DFT results

compound  symmetry  functional  remark  λ_ep  electronic mean free path ℓ at 300 K [nm]
CuMo2Ti  F-43m, No. 216  PBEsol  doubtful  1.197  1.407
Cu4HfPt  F-43m, No. 216  r2SCAN  -  0.122  17.13